crystal	space group	functional	formation energy [eV per atom]
ScHfRuZn	P4mm	r2SCAN meta-GGA	-0.6
RbNaScCl5	C2/c	r2SCAN+rVV10	-2.4
monoclinic CsGeH	P2$_1$/m	r2SCAN+rVV10	-0.3
orthorhombic SrLa$_7$	Immm	r2SCAN meta-GGA	0.0
tetragonal Y$_3$ZrPt$_{12}$	P4/mmm	r2SCAN meta-GGA	-1.1
hexagonal BaLa$_2$In$_6$	P6/mmm	r2SCAN meta-GGA	-0.6
Hf2NbPd9	P4/mmm	r2SCAN meta-GGA	-0.7
monoclinic Mg$_2$Zn$_3$Ga	Cm	r2SCAN meta-GGA	-0.1
triclinic C$_{24}$H$_{48}$N$_2$O$_2$	P$\bar{1}$	r2SCAN+rVV10	-0.2
orthorhombic AgCrSnSe$_2$S$_2$	Imm2	r2SCAN meta-GGA	-0.6
monoclinic BeBrF	P2$_1$/c	r2SCAN+rVV10	-2.3
monoclinic Na$_2$SrUBr$_8$	P2/m	r2SCAN+U	-1.8